{"formula": "Sc4Ga3Ge (scandium gallium germanide)", "sg": "Pmm2, No. 25", "case": "Si_Ga center (site 1 of 3), 1/12 substitution", "xc": "HSE", "average DOS within approximately ±0.4 eV of the Fermi level [states/eV per atom]": 0.536}
{"formula": "Ti6Ir5 intermetallic", "sg": "Cmmm, No. 65", "case": "(010) surface, 19.0 Å thick film", "xc": "vdW-DF3-opt1", "electron work function [eV]": 4.5}